Calculated properties

Q: What does r2SCAN+rVV10 give for lithium thallium scandium chloride (LiTl2ScCl6) [Fm-3m, cubic]?
A: The energy above the hull (EAH) is 0.0 meV atom⁻¹, the atomization energy per atom is 3.80 eV/atom, the volumetric mass density is 4.58 g/cm³ and the SOC-corrected formation energy is -1.915 eV/atom.
In experiments on LiTl2ScCl6 (phase not stated), the density is 4.43 g/cm³ (single crystal, undoped).

Task: estimate the DFT (r2SCAN) result for ordered Ba0.4Sr0.4Ca0.2 [Immm, orthorhombic].
Answer: plasma frequency 1.28 eV, rms band velocity at the Fermi level 3.03 ×10⁵ m/s, product of resistivity and mean free path 99.0 ×10⁻¹⁶ Ω m², lowest free-carrier plasma energy 1.03 eV, ωp,max 1.44 eV and ρλ product along the best axis 80.5 ×10⁻¹⁶ Ω m²

Q: What does r2SCAN+rVV10 give for RbTlAgBr6 [C2]?
A: The calculated energy band gap is 0.41 eV.

Q: What does DFT (r2SCAN) give for sodium cadmium phosphate [Pnma, orthorhombic]?
A: The 4d-projected electron count per Cd site in the occupied bands is 9.9, the occupied Cd 4d band center relative to the valence band maximum is -6.00 eV, the 3p-projected electron count per P site in the occupied bands is 1.1, the occupied P 3p band center relative to the valence band maximum is -4.72 eV, the 2p-projected electron count per O site in the occupied bands is 5.1 and the occupied O 2p band center relative to the valence band maximum is -2.59 eV.

Task: estimate the r2SCAN shifted to the HSE06 gap result for sodium lithium tantalum selenide (NaLiTa2Se4) [P-3m1, trigonal].
Answer: calculated absorption onset energy minus bandgap 0.79 eV, direct absorption edge (α = 10 μm⁻¹) 1.77 eV, α_dir(589 nm) 22 per μm and theoretical maximum power conversion efficiency of a 0.5 μm thick solar cell from direct absorption 12.6 %

Task: estimate the hybrid DFT (HSE06) result for copper indium sulfide (CuIn2S4) [Imma, orthorhombic].
Answer: calculated direct gap Eg^dir 1.54 eV

Task: estimate the hybrid DFT (HSE06) result for indium gallium plutonium iodide (In2GaPuI6) [R3, rhombohedral].
Answer: calculated energy band gap 1.95 eV

Task: estimate the DFT (r2SCAN) result for sodium lithium lutetium fluoride (NaLiLu2F8) [Cmcm, orthorhombic].
Answer: hole effective mass along c 27 m0 and hole mass along the b-axis 40 m0

Task: estimate the DFT (r2SCAN) result for TiNiPdPt intermetallic [I-4m2, tetragonal].
Answer: abs. cross section per particle volume (small sphere in water, 400–700 nm) 6.6 μm²/μm³ and abs. cross section per particle volume (small sphere in water, 700–1350 nm) 3.4 μm²/μm³

Task: estimate the DFT (r2SCAN) result for hafnium zirconium palladium phosphide (HfZr2Pd4P4) [Pm, monoclinic].
Answer: dNN(Pd–P) 2.38 angstrom, dNN(Zr–P) 2.58 angstrom and dNN(Hf–P) 2.66 angstrom

Task: estimate the DFT (r2SCAN) result for MgAg5Ga2 intermetallic [I4/mmm, tetragonal].
Answer: 4d-projected electron count per Ag site in the occupied bands 9.8, EF-referenced center of mass of the occupied Ag 4d partial DOS -5.24 eV, 4s-projected electron count per Ga site in the occupied bands 1.5, EF-referenced center of mass of the occupied Ga 4s partial DOS -6.35 eV, 4p-projected electron count per Ga site in the occupied bands 2.7 and EF-referenced center of mass of the occupied Ga 4p partial DOS -3.24 eV

Task: estimate the DFT (r2SCAN) result for Y3RuIr2In2Sn [Amm2, orthorhombic] (remark: metallic, and in good metals electrons carry most of the heat).
Answer: ratio of bulk to shear moduli (K/G) 3.42, compressional wave velocity 4.13 km s⁻¹, transverse sound velocity 1.89 km s⁻¹, mean sound velocity vm 2.13 km s⁻¹, Debye temperature 230 K and lower limit of lattice thermal conductivity 0.58 W/m-K